DD-PBE0 on HSE06 geometries predicts that Cd incorporated on the Sn sublattice (Cd_Sn) in rutile tin dioxide [P4_2/mnm, no. 136] (charge 0, spin 1, about D2h symmetry, nucleus: Sn with 6 O at 2.06 to 2.07 Å, 4.21 Å from the atom with the most spin, mean of 8 alike) (remark: the isotropic part lacks core polarization) has a ¹¹⁹Sn isotropic hyperfine parameter of 11.0 MHz and an anisotropic ¹¹⁹Sn hyperfine coupling constant b (A∥ = a + 2b) of -0.23 MHz.